Calculated properties

a free-standing (001) film of 6 cation layers cut from tetragonal (P42/nmc) Hf0.5Zr0.5O2, indexed on a 3.6 × 3.6 × 5.2 Å cell, Hf and Zr in alternate planes, at -1.5% biaxial strain, bare / r2SCAN+rVV10 (remark: not checked against measurements) / ECoN in cation layer 1 from the surface (mean of both sides) 4.7 / ECoN in cation layer 2 from the surface (mean of both sides) 5.9 / ECoN in cation layer 3 from the surface (mean of both sides) 6.3
substrate-free HfO₂ film 8 cation layers thick, cut parallel to the (110) plane of the cubic Fm-3m crystal, with 3 H2O taken up on each face per 36 Å² cell / r2SCAN+rVV10 (remark: not checked against measurements; the film left that phase as it relaxed, and what it became depends on the search; some molecules are loosely bound and turn easily; sensitive to the arrangement of H) / layer-resolved ECoN, cation layer 1 from the higher-E_vac surface 6.1 / layer-resolved ECoN, cation layer 2 from the higher-E_vac surface 6.6 / layer-resolved ECoN, cation layer 3 from the higher-E_vac surface 6.8 / layer-resolved ECoN, cation layer 4 from the higher-E_vac surface 6.8 / layer-resolved ECoN, cation layer 5 from the higher-E_vac surface 6.8 / layer-resolved ECoN, cation layer 6 from the higher-E_vac surface 6.8
(101̄0)-cut slab of B4 (wurtzite, P63mc) AlN with 6 cationic layers and vacuum on both sides, at -2% biaxial strain, bare / r2SCAN+rVV10 (remark: not checked against measurements) / ECoN in cation layer 1 from the surface (mean of both sides) 3.4 / ECoN in cation layer 2 from the surface (mean of both sides) 4.0 / ECoN in cation layer 3 from the surface (mean of both sides) 4.0
unsupported 4-cation-layer (001) slab cleaved from ferroelectric o-ZrO₂ (Pca21), polar axis c, with 2 H2O taken up on each face and 1 × (H⁺ taken off on the positive face and H⁺ added on the negative face) per 27 Å² cell / r2SCAN+rVV10 (remark: not checked against measurements) / CN_eff (cation layer 1 from the polarization's positive face) 6.7 / CN_eff (cation layer 2 from the polarization's positive face) 6.7 / CN_eff (cation layer 3 from the polarization's positive face) 6.7 / CN_eff (cation layer 4 from the polarization's positive face) 6.7